First-principles data

At the GGA-PBEsol level, CsRbLi2Zn2O4 (space group C222) (+1% uniaxial strain along [001]) shows a cell volume per atom of 14 Å³/atom.

At the HISS level, orthorhombic copper germanium selenide (remark: doubtful) shows a calculated minimum direct energy gap of 0.341 eV. As measured, Cu2GeSe3 (Imm2) has a band gap of 0.8 eV.

At the r2SCAN meta-GGA level, AgAlSe2 (space group R-3m) shows a lowest zone-center optical phonon frequency (negative if imaginary) of 50.22 1/cm, a relative permittivity εr (electronic contribution, averaged over directions) of 7.056 and a zero-frequency electronic refractive index (directional average) of 2.656. In experiments on AgAlSe2 (chalcopyrite, I-42d), the refractive index is 2.47.

According to HISS, FePb2 (space group I4/mcm) has a net spin moment of 1.0 μ_B/atom.

At the SCAN+rVV10 level, Ga3AlNAs3 (space group Amm2) (remark: doubtful: it includes the strain energy of another functional's geometry) shows an E_f of -0.2 eV atom⁻¹.

At the r2SCAN meta-GGA level, Mg3CdTeS3 (space group R3m) (+0.5% uniaxial strain along [11-20]) shows a lowest zone-center optical phonon frequency (negative if imaginary) of 64.68 1/cm, a relative permittivity εr (electronic contribution, averaged over directions) of 4.548 and a zero-frequency electronic refractive index (directional average) of 2.133.

At the PET-MAD-S 1.6 (machine-learned potential) level, SrCuPF (space group P4/nmm) shows an E_f of -2.0 eV atom⁻¹.

At the r2SCAN+D3(BJ)-ATM level, In3GaO6 (space group R3) shows an E_f of -1.9 eV atom⁻¹.

According to WC, Pd9Ag2Au (space group P-3m1) (remark: doubtful: it includes the strain energy of another functional's geometry) has a formation energy referenced to the Pm-3m phases of Pd3Ag and Pd3Au of -2.969 meV atom⁻¹.

At the GGA-PBEsol level, PbRuTeO6 (space group P312) (+2% biaxial strain parallel to (0001)) shows a cell volume per atom of 14 Å³/atom.

According to HSE06 hybrid DFT, NiCuSn4 (space group P4/mmm) has an E_f of -0.1 eV atom⁻¹.

According to TASK, In2AlAsSb2 (space group I-4m2) (+3% biaxial strain parallel to (001)) has a calculated minimum direct energy gap of 0.753 eV.